Computed values

surface-bound CH3O on the Ni-terminated (100) plane of delta-phase Ni2Si (unit-cell axes b < a < c), 1.05 nm² cell / rev-vdW-DF2 / work function of the adsorbate-covered surface at 1.0 per nm²: 4.55 eV / average QTAIM (Bader) charge per adsorbate at 1.0 nm⁻²: -0.75 e / work function of the adsorbate-covered surface at 2.9 per nm²: 3.96 eV / average QTAIM (Bader) charge per adsorbate at 2.9 nm⁻²: -0.76 e / work function of the adsorbate-covered surface at 3.8 per nm²: 3.76 eV / average QTAIM (Bader) charge per adsorbate at 3.8 nm⁻²: -0.76 e
Ga-doped 3C-SiC (F-43m, 4.5×10²⁰ cm⁻³, 0.926% of C sites substituted), periodic array of neutral dopants, at the undoped r2SCAN lattice, no spin-orbit coupling / LAK on r²SCAN geometries (remark: not checked against measurements) / calculated VBM-referenced mean energy of the in-gap impurity band (IB) for minority spin: 1.17 eV / calculated lower edge of the minority-spin impurity band in the gap relative to the VBM: 1.12 eV / calculated height of the minority-spin in-gap dopant band top above the VB edge: 1.22 eV / occupancy of the minority-spin in-gap impurity band: 67 % / Ga character of the minority-spin in-gap impurity band: 30 % / degree of localisation of the minority-spin in-gap impurity band on the atoms neighbouring Ga: 26 %